Simulation summary

crystal & symmetry & method & result & expt. \\
\hline
Ca10Si3O24S3F2 & P-6 & r²SCAN & theoretical density 3.14 g/cm3; ΔE vs. competing phases 11 meV atom⁻¹; E_coh 5.69 eV atom⁻¹ & Ca10Si3O24S3F2 (fluorellestadite, P63/m): density = 3.106 g/cm³ (calculated from X-ray cell) \\
Rb2Cd3SnAs4 & Cm & r²SCAN+rVV10 & theoretical density 5.34 g/cm3; ΔE vs. competing phases -7 meV atom⁻¹; E_coh 2.55 eV atom⁻¹; Fermi-level density of states 0.08 per eV per atom & - \\
CoAlGe & Pnma & r²SCAN & theoretical density 6.18 g/cm3; ΔE vs. competing phases 133 meV atom⁻¹; E_coh 4.29 eV atom⁻¹; Fermi-level density of states 0.52 per eV per atom & - \\
TiZrAs & I4/mmm & OFR2 & theoretical density 6.79 g/cm3; Fermi-level density of states 0.48 per eV per atom & - \\